Computed values

According to PET-OMat-S (machine-learned potential), gallium replacing tin in inverse spinel magnesium orthostannate (Imma, #74) (1 in 4) has a substitution energy of 1.41 eV.
According to LDA, O substituting for N (site 1 of 3) in Zr6CN3 (R3) (1 in 9) (remark: doubtful: it includes the strain energy of another functional's geometry) has a substitution energy of -1.78 eV.
According to SevenNet-l3i5 (machine-learned potential), indium replacing tin in orthorhombic Sn$_{2}$GeSiO$_{8}$ (Cmmm, #65) (1 in 4) has a substitution energy of 1.44 eV.
According to GGA-PBE, titanium replacing yttrium (site 3 of 3) in monoclinic Y$_{3}$In$_{2}$Al$_{2}$GaN$_{8}$ (Cm, #8) (1 in 6) (remark: doubtful: it includes the strain energy of another functional's geometry) has a substitution energy of 0.15 eV.
According to PET-OMAD-S (machine-learned potential), Zr substituting for Sc in C15 ScIr2 (Fd-3m) (1 in 8) has a substitution energy of 0.07 eV.
According to SevenNet-0 (machine-learned potential), aluminum replacing silicon (site 2 of 5) in rhombohedral Si$_{5}$CGe$_{4}$ (R3m, #160) (1 in 15) has a substitution energy of 0.11 eV.
According to GGA-PBEsol, hafnium replacing titanium in tausonite (strontium titanium trioxide) (1 in 7) (remark: doubtful) has a substitution energy of -0.79 eV.
At the r²SCAN level, niobium replacing zirconium in rhombohedral Hf$_{3}$ZrMo$_{2}$N$_{6}$ (R3, #146) (1 in 4) shows a substitution energy of 0.27 eV.
At the r²SCAN level, selenium replacing phosphorus (site 2 of 2) in orthorhombic B$_{5}$P$_{3}$As$_{2}$ (Imm2, #44) (1 in 9) shows a substitution energy of 2.54 eV.
At the r²SCAN level, In substituting for Ge (site 2 of 2) in Ge3SiO8 (C2) (1 in 6) shows a substitution energy of 3.57 eV.
According to GGA-PBE, cadmium replacing lithium in LiF (lithium fluoride) (1 in 16) (remark: doubtful: it includes the strain energy of another functional's geometry) has a substitution energy of 5.72 eV.
According to PET-OMAD-S (machine-learned potential), tantalum replacing niobium in cubic NbO (niobium(II) oxide) (Pm$\bar{3}$m, #221) (1 in 12) has a substitution energy of 0.02 eV.
According to LDA, vanadium replacing silicon (site 3 of 3) in orthorhombic Sn$_{2}$Si$_{3}$CGe$_{4}$ (Imm2, #44) (1 in 9) (remark: doubtful: it includes the strain energy of another functional's geometry) has a substitution energy of 2.28 eV.
According to GGA-PBE, molybdenum replacing niobium in rhombohedral HfNbCN (R3m, #160) (1 in 7) has a substitution energy of 1.45 eV.
According to r²SCAN, S substituting for N (next to 3 Al and 3 Sc) in YScAlN3 (P3m1) (1 in 12) (remark: doubtful: it includes the strain energy of another functional's geometry) has a substitution energy of 1.18 eV.
According to LDA, P substituting for N (site 1 of 3) in Ti6CN5 (P-1) (1 in 10) (remark: doubtful: it includes the strain energy of another functional's geometry) has a substitution energy of 4.62 eV.
At the GGA-PBE level, Hg substituting for In in In3ScAl2N6 (P31m) (1 in 9) shows a substitution energy of 3.32 eV.
At the PBE+D3(BJ) level, selenium replacing phosphorus in trigonal Ga$_{3}$NPAs (P3m1, #156) (1 in 4) (remark: doubtful: it includes the strain energy of another functional's geometry) shows a substitution energy of -0.08 eV.
According to PBE+rVV10L, In substituting for Y (site 1 of 2) in Y2GaAlO6 (R3) (1 in 8) (remark: doubtful: it includes the strain energy of another functional's geometry) has a substitution energy of 4.68 eV.
According to GGA-PBEsol, manganese replacing ruthenium in marcasite-type ruthenium diphosphide (Pnnm, #58) (1 in 8) (remark: doubtful: it includes the strain energy of another functional's geometry) has a substitution energy of 0.61 eV.
At the r²SCAN+D4 level, copper replacing magnesium in trigonal MgZn$_{3}$O$_{4}$ (P3m1, #156) (1 in 4) (remark: doubtful: it includes the strain energy of another functional's geometry) shows a substitution energy of 5.15 eV.
At the GGA-PBEsol level, platinum replacing iron in cubic Laves phase HfFe$_{2}$ (1 in 16) (remark: doubtful: it includes the strain energy of another functional's geometry) shows a substitution energy of -0.82 eV.
At the GGA-PBE level, In substituting for Ga (site 4 of 4) in Ga2BP3 (Pm) (1 in 8) shows a substitution energy of 1.17 eV.
At the optB86b-vdW level, zinc replacing aluminum (site 2 of 3) in tetragonal Ru$_{8}$CuAl$_{7}$ (I4/mmm, #139) (1 in 14) (remark: doubtful: it includes the strain energy of another functional's geometry) shows a substitution energy of 1.66 eV.
According to LAK, Ag substituting for Co in CoNi2S4 (I41/amd) (1 in 4) (remark: doubtful: it includes the strain energy of another functional's geometry) has a substitution energy of 0.53 eV.
According to PBE+D3(BJ), aluminum replacing tin (site 2 of 2) in trigonal ZrSn$_{2}$SSe$_{5}$ (P3m1, #156) (1 in 8) has a substitution energy of -0.38 eV.
According to GGA-PBEsol, antimony replacing silicon (next to 3 Si and 1 Sn) in rhombohedral SnSi$_{3}$ (R3m, #160) (1 in 21) has a substitution energy of 0.44 eV.
According to PET-OMat-S (machine-learned potential), zirconium replacing titanium in rhombohedral La$_{2}$TiBiO$_{6}$ (R3, #146) (1 in 4) has a substitution energy of -0.95 eV.
According to PET-MAD-S 1.6 (machine-learned potential), calcium replacing potassium (next to 6 Cl) in rhombohedral K$_{4}$Cl$_{3}$Br (R$\bar{3}$m, #166) (under +1% of biaxial strain in the (0001) plane ({111} on the underlying cubic axes), 1 in 16) has a substitution energy of -0.23 eV.
According to GGA-PBE, Ag substituting for Al in A15 Mo3Al (Pm-3n) (1 in 8) has a substitution energy of 2.52 eV.
At the GGA-PBEsol level, lead replacing aluminum (next to 4 Al and 10 Li) in trigonal Li$_{5}$Al$_{4}$ (P$\bar{3}$m1, #164) (1 in 16) shows a substitution energy of 0.31 eV.
According to GGA-PBEsol, Ga substituting for Si (site 5 of 5) in SnGeSi14 (P-42m) (1 in 28) has a substitution energy of 0.53 eV.